First-principles data

1. diamond cubic silicon, Liᵢ-Au_Si pair, charge +1, spin 3/2, about C3v symmetry, nucleus: Si with 3 Si at 2.35 to 2.38 Å, 1 Au at 2.47 Å and 1 Li at 2.77 Å, 2.47 Å from the atom with the most spin, mean of 3 alike: DD-PBE0 on HSE06 geometries (remark: the ground state is unsure) net unpaired spin inside the atomic Voronoi polyhedron 0.245 electrons
2. HfZrO4 in Pc, W on Hf's site next to a vacancy of Hf, polar orthorhombic phase, Hf and Zr in alternate (001) planes, charge -3, spin 1/2, about C1 symmetry, nucleus: W with 7 O at 1.82 to 2.32 Å, part of the defect and with the most spin: HSE06 net unpaired spin inside the atomic Voronoi polyhedron 0.741 electrons, PAW-sphere s spin population of the atom 0.040 electrons, integrated p spin density inside the atomic PAW sphere 0.003 electrons, atomic d spin population ρ_d (PAW sphere) 0.723 electrons
3. corundum (aluminum oxide), Ir_Al center, charge +2, spin 1, about C1 symmetry, nucleus: Ir with 6 O at 1.87 to 1.98 Å, part of the defect and with the most spin: HSE06 net unpaired spin inside the atomic Voronoi polyhedron 1.224 electrons, PAW-sphere s spin population of the atom 0.074 electrons, integrated p spin density inside the atomic PAW sphere 0.009 electrons, atomic d spin population ρ_d (PAW sphere) 1.239 electrons
4. wurtzite aluminum nitride in P6₃mc, #186, Hᵢ-Hf_Al pair, charge +1, spin 1/2, about Cs symmetry, nucleus: Hf with 5 N at 2.03 to 2.92 Å and 1 H at 2.08 Å, part of the defect, 2.08 Å from the atom with the most spin: HSE06 (remark: this charge is never the stable one) net unpaired spin inside the atomic Voronoi polyhedron 0.017 electrons, PAW-sphere s spin population of the atom -0.001 electrons, integrated p spin density inside the atomic PAW sphere 0.006 electrons, atomic d spin population ρ_d (PAW sphere) 0.014 electrons
5. zinc blende SiGe, interstitial vanadium atom, an ordered alloy, charge +2, spin 3/2, about Td symmetry, nucleus: V with 4 Si at 2.51 Å and 6 Ge at 2.81 to 2.82 Å, part of the defect and with the most spin: DD-PBE0 on HSE06 geometries net unpaired spin inside the atomic Voronoi polyhedron 2.251 electrons
6. rutile (titanium dioxide), Ru_Ti center, charge 0, spin 1, about D2h symmetry, nucleus: Ru with 6 O at 1.94 to 2.00 Å, part of the defect and with the most spin: HSE06 net unpaired spin inside the atomic Voronoi polyhedron 1.513 electrons, PAW-sphere s spin population of the atom 0.006 electrons, integrated p spin density inside the atomic PAW sphere 0.005 electrons, atomic d spin population ρ_d (PAW sphere) 1.482 electrons, f-orbital spin population in the atom's PAW sphere 0.001 electrons
7. sinoite (disilicon dinitride oxide), Ni_Si center, charge -2, spin 1, about C1 symmetry, nucleus: Si with 1 O at 1.65 Å and 3 N at 1.65 to 1.76 Å, 2.99 Å from the atom with the most spin: DD-PBE0 on HSE06 geometries net unpaired spin inside the atomic Voronoi polyhedron 0.005 electrons
8. monoclinic zirconium dioxide, V_O-Ti_Zr pair, charge -1, spin 1/2, on the O site with 3 Zr at a mean 2.09 Å, about C1 symmetry, nucleus: Zr with 6 O at 2.04 to 2.29 Å, 3.36 Å from the atom with the most spin: PBEsol on HSE06 geometries net unpaired spin inside the atomic Voronoi polyhedron -0.027 electrons
9. baddeleyite-type hafnia, Liᵢ-In_Hf pair, charge +1, spin 1/2, about C1 symmetry, nucleus: Hf with 7 O at 2.07 to 2.19 Å, 2.16 Å from the atom with the most spin: HSE06 net unpaired spin inside the atomic Voronoi polyhedron -0.018 electrons, PAW-sphere s spin population of the atom -0.001 electrons, integrated p spin density inside the atomic PAW sphere -0.001 electrons, atomic d spin population ρ_d (PAW sphere) -0.018 electrons
10. beta-gallium(III) oxide, Ti_Ga-Ca_Ga pair, charge +1, spin 1/2, on the Ga site with 6 O at a mean 2.00 Å and the Ga site with 6 O at a mean 2.00 Å, about C1 symmetry, nucleus: Ti with 6 O at 1.81 to 2.11 Å, part of the defect, 5.12 Å from the atom with the most spin: HSE06 net unpaired spin inside the atomic Voronoi polyhedron 0.000 electrons
11. 4H-silicon carbide, F_C-C_Si pair, 4H polytype, charge 0, spin 1/2, on the hexagonal site of Si and the quasi-cubic site of C, about Cs symmetry, nucleus: Si with 4 C at 1.88 to 1.91 Å, 2.8 Å from the atom with the most spin, mean of 2 alike: HSE06 net unpaired spin inside the atomic Voronoi polyhedron 0.013 electrons, PAW-sphere s spin population of the atom 0.003 electrons, integrated p spin density inside the atomic PAW sphere 0.005 electrons, atomic d spin population ρ_d (PAW sphere) 0.001 electrons
12. wurtzite gallium nitride, Re_Ga center, charge +3, spin 1/2, about Cs symmetry, nucleus: Re with 4 N at 1.86 to 1.88 Å, part of the defect and with the most spin: r2SCAN on HSE06 geometries net unpaired spin inside the atomic Voronoi polyhedron 0.628 electrons
13. cubic yttria in Ia3̄, #206, Zr_Y center, charge 0, spin 1/2, on the Y site with 6 O at a mean 2.28 Å, about C3 symmetry, nucleus: Zr with 6 O at 2.17 to 2.25 Å, part of the defect and with the most spin: r2SCAN on HSE06 geometries net unpaired spin inside the atomic Voronoi polyhedron 0.450 electrons
14. α-quartz silica, V_Si-S_O pair, charge -1, spin 1/2, about C1 symmetry, nucleus: Si with 4 O at 1.58 to 1.65 Å, 3.23 Å from the atom with the most spin: r2SCAN on HSE06 geometries (remark: this charge is never the stable one) net unpaired spin inside the atomic Voronoi polyhedron 0.011 electrons
15. zinc-blende GaP in F-43m, Sn on P's site, charge 0, spin 1/2, about C1 symmetry, nucleus: P with 4 Ga at 2.34 to 2.37 Å, 3.91 Å from the atom with the most spin: r2SCAN on HSE06 geometries net unpaired spin inside the atomic Voronoi polyhedron 0.057 electrons
16. diamond-cubic germanium, S_Ge-B_Ge pair, at the measured lattice, charge 0, spin 1/2, about Cs symmetry, nucleus: Ge with 4 Ge at 2.44 to 2.45 Å, 6.1 Å from the atom with the most spin: DD-PBE0 on HSE06 geometries net unpaired spin inside the atomic Voronoi polyhedron 0.025 electrons